DFT results

ordered Ga0.2Al0.8N [I4/m], (110) face, slab thickness = 13.7 Å by LDA -> calculated band-gap energy 2.65 eV